Relaxed structures from a DFT study of an O vacancy near the interface of Si4O5N2 on Si(001)

They can include metastable forms and reference structures, such as a clean host or a free molecule. Learned potentials proposed many of the starting structures, and made any amorphous part.

A reaction's end (FH7N22O53Si154), relaxed in HSE06:
237
Lattice="11.5491 0 0 0 11.5491 0 -0.5436 -0.5228 28.8671" pbc="T T T"
O 10.917 7.266 0.137
O 3.301 11.317 0.345
O 0.393 11.35 0.333
Si 10.302 11.407 0.531
Si 9.3 3.826 0.56
O 5.164 6.034 0.615
Si 4.941 11.249 0.634
Si 2.202 3.572 0.668
Si 4.579 7.538 0.682
Si 5.176 3.296 0.818
Si 9.481 7.432 0.983
Si 2.278 7.583 1.036
Si 1.847 11.351 1.141
Si 9.566 1.785 1.826
O 5.546 8.073 1.877
Si 1.804 5.525 2.049
Si 9.56 9.559 1.97
Si 5.478 1.467 2.13
Si 5.471 5.234 2.051
Si 1.848 1.832 2.243
Si 9.386 5.506 2.219
Si 5.533 9.666 2.305
Si 1.82 9.421 2.395
Si 7.58 1.719 3.264
Si 11.358 1.859 3.42
Si 7.399 5.594 3.421
Si 11.402 5.552 3.435
Si 7.622 9.644 3.397
Si 3.655 5.561 3.525
Si 11.339 9.446 3.529
Si 3.703 1.724 3.642
Si 3.689 9.568 3.756
Si 7.497 3.642 4.742
Si 7.499 7.602 4.709
Si 7.583 -0.069 4.821
Si 11.353 7.489 4.822
Si 11.362 11.446 4.789
Si 3.702 3.684 4.929
Si 11.377 3.699 4.87
Si 3.699 7.513 4.887
Si 3.641 11.45 5.066
Si 9.404 7.526 6.144
Si 9.475 -0.107 6.198
Si 1.745 3.68 6.245
Si 5.646 3.667 6.227
Si 9.412 3.695 6.171
Si 1.733 7.526 6.194
Si 5.643 7.551 6.192
Si 5.66 11.424 6.229
Si 1.663 11.434 6.262
Si 9.415 5.624 7.548
Si 1.702 9.469 7.535
Si 9.44 9.475 7.512
Si 1.719 1.78 7.622
Si 5.626 1.762 7.606
Si 9.45 1.789 7.58
Si 1.742 5.623 7.587
Si 5.648 5.623 7.561
Si 5.617 9.478 7.557
Si 3.675 1.75 8.93
Si 3.696 5.627 8.922
Si 11.35 5.629 8.931
Si 3.641 9.489 8.866
Si 7.536 9.487 8.915
Si 11.353 9.482 8.905
Si 7.536 1.757 8.958
Si 11.359 1.778 8.968
Si 7.531 5.628 8.959
Si -0.181 -0.166 10.315
Si 3.644 -0.179 10.281
Si 7.519 -0.167 10.328
Si -0.181 3.697 10.302
Si 3.685 3.675 10.272
Si 7.521 3.683 10.289
Si -0.18 7.586 10.275
Si 3.654 7.594 10.253
Si 7.527 7.582 10.287
Si 1.765 3.66 11.64
Si 5.598 3.682 11.644
Si 9.436 3.653 11.632
Si 9.459 7.611 11.635
Si 5.574 7.657 11.609
Si 1.753 -0.177 11.694
Si 5.547 -0.177 11.652
Si 9.454 -0.162 11.689
Si 1.742 7.56 11.654
Si 9.48 5.626 12.858
Si 5.536 5.7 12.857
Si 5.546 1.734 13.006
Si 1.751 5.592 12.964
Si 1.738 1.755 13.059
Si 9.437 1.758 13.053
Si 1.789 9.454 13.089
Si 5.601 9.516 13.112
Si 9.443 9.491 13.089
Si 7.514 5.789 14.057
Si -0.209 5.46 14.265
Si 3.685 5.675 14.311
Si -0.192 1.712 14.44
Si 7.465 1.678 14.359
Si 3.665 1.813 14.436
Si -0.16 9.409 14.423
Si 3.7 9.458 14.532
Si 7.538 9.621 14.514
Si 7.269 3.821 15.213
Si -0.116 7.363 15.591
Si 7.534 7.566 15.616
Si 3.602 3.811 15.749
Si -0.181 -0.231 15.809
Si 3.725 -0.096 15.815
Si -0.28 3.624 15.822
Si 3.723 7.469 15.874
Si 7.625 -0.038 16.067
Si 9.006 3.796 16.655
Si 5.624 4.458 16.78
Si 9.478 7.037 16.807
Si 1.744 0.193 17.029
H 1.723 1.693 17.016
Si 5.766 6.816 16.953
Si 1.702 6.872 16.988
Si 1.688 4.366 17.067
Si 5.575 -0.014 17.3
N 9.07 5.387 17.299
Si 9.698 -0.145 17.492
O 8.277 2.703 17.712
O 5.389 10.148 18.205
O 6.063 3.965 18.315
O 1.453 7.769 18.347
N 5.631 1.373 18.412
O 9.61 10.027 18.366
O 6.202 7.033 18.525
N 9.763 7.396 18.512
O 10.186 1 18.587
Si 6.897 2.597 18.579
O 1.93 3.705 18.554
Si 9.355 5.762 18.908
Si 1.853 -0.04 19.368
F 10.219 4.501 19.409
H 0.179 5.973 19.432
Si 9.451 8.805 19.431
N 3.571 -0.073 19.6
O 3.5 8.703 19.576
Si 4.473 9.993 19.555
Si 4.527 1.36 19.778
Si 1.912 8.392 19.766
Si 7.029 7.145 19.918
N 1.019 1.482 19.96
Si 1.882 3.053 20.042
N 7.836 8.687 20.012
Si 10.847 1.248 20.07
O 7.407 2.338 20.082
N 1.245 9.995 20.065
N 8.243 5.899 20.156
N 3.451 2.537 20.571
O 10.455 8.941 20.743
O 7.598 -0.251 20.821
Si 0.569 5.844 20.823
O 5.469 9.779 20.806
O 10.624 -0.097 20.923
O 1.542 7.226 20.896
O 10.125 2.377 20.968
O 1.302 4.332 20.97
H 6.019 7.05 20.972
Si 7.071 9.791 21.068
Si 7.041 1.227 21.225
Si -0.052 10.133 21.184
N 5.362 1.202 21.316
Si 8.979 5.666 21.701
N 10.738 5.944 21.939
H 2.915 0.511 22.079
Si 3.873 1.619 22.064
O 8.676 4.17 22.212
Si 9.236 2.665 22.299
O 7.929 1.712 22.481
O 8.091 6.721 22.555
O 7.35 9.299 22.598
O 0.581 10.32 22.673
Si 7.23 7.849 23.313
O 5.641 7.48 23.367
O 3.951 2.04 23.638
O 10.125 2.445 23.616
H 1.19 4.712 23.694
Si 10.942 6.201 23.654
O 10.799 7.776 24.048
Si 1.017 10.874 24.157
H 7.07 4.39 24.317
N 0.829 5.471 24.256
O 3.233 8.103 24.345
O 2.511 -0.059 24.368
O 9.635 5.574 24.405
O 0.036 0.529 24.584
Si 4.713 7.53 24.691
Si 3.588 1.038 24.909
N 7.825 7.765 24.917
Si 10.49 1.643 24.96
N 7.111 4.962 25.148
N 0.884 9.484 25.14
Si 8.381 6.103 25.288
Si 10.91 8.754 25.343
O 4.912 0.258 25.418
O 4.616 6.038 25.357
Si 2.195 8.488 25.549
O 9.787 9.903 25.469
O 9.226 0.906 25.649
N 5.374 8.624 25.841
Si 1.325 5.531 25.916
O 11.049 2.738 25.994
Si 7.054 8.835 26.045
N 7.27 10.555 26.047
O 3.05 1.95 26.13
Si 5.741 5.151 26.152
O 1.799 7.05 26.183
O 2.459 4.452 26.341
Si 8.901 11.003 26.279
Si 5.919 -0.083 26.66
O 10.896 7.89 26.701
O 2.949 9.339 26.683
N 5.094 3.687 26.787
N 8.872 6.157 26.912
Si 3.399 3.299 26.996
N -0.005 5.232 26.976
Si 4.45 9.094 27.194
O 6.459 1.303 27.302
Si -0.398 3.599 27.347
O 6.303 6.028 27.407
Si 10.46 6.492 27.4
O 7.459 8.373 27.553
Si 6.062 2.759 27.926
Si 7.638 6.787 27.928
N 5.086 10.54 27.89
O 9.217 10.991 27.871
O 0.697 2.845 28.246
O 9.859 3.578 28.283
O 4.392 7.898 28.259
O 7.414 3.426 28.503
H 1.217 7.282 28.543
N 3.179 3.014 28.716
